Computed values

Crystal	Case	Method	Remark	Result
gaseous Sb(vinyl)3	name: trivinylantimony	G0W0@ωB97X-D3(BJ)//ωB97X-D3(BJ)	not checked against measurements	binding energy of occupied level 2 counted down from the HOMO, degenerate levels counted once 9.9 eV; binding energy of occupied level 3 counted down from the HOMO, degenerate levels counted once 10.4 eV; binding energy of occupied level 4 counted down from the HOMO, degenerate levels counted once 10.9 eV; binding energy of occupied level 5 counted down from the HOMO, degenerate levels counted once 11.2 eV; binding energy of occupied level 6 counted down from the HOMO, degenerate levels counted once 13.6 eV; binding energy of occupied level 7 counted down from the HOMO, degenerate levels counted once 14.0 eV
surface reaction Rh(CH3)(CO)2_ads → Rh(CO)2_ads + CH3_ads over Rh(100)	-	RPBE//rev-vdW-DF2	-	E_a from the adsorbed reactant 0.05 eV
amorphous HfO2 surface at a coverage of 6.7 F atoms per nm²	F atom (bonded to Hf of the surface; one of 2 alike) of reacted NF3 (split into NO (with O from the slab, with no bond to the surface) and 3 × F (on Hf)), areal coverage of 0.84 per square nanometer	PBEsol ΔSCF on r2SCAN+rVV10 geometries	its lab check passed, but had no case like this; one small patch, and a learned potential made the glass; the surface is metastable, as it has a lower form; other products may be lower	binding energy E_b of the fluorine 1s level with respect to the vacuum level of the surface without adsorbates (calibrated to one measured line) 690.01 eV
O grain boundary diffusion along the Σ9 (221)[1-10] symmetric tilt boundary in fcc Ir	-	RPBE	the same calculation in r2SCAN missed its lab check	energy change on segregation from the lowest-energy site in bulk Ir (negative if energetically favourable) -0.86 eV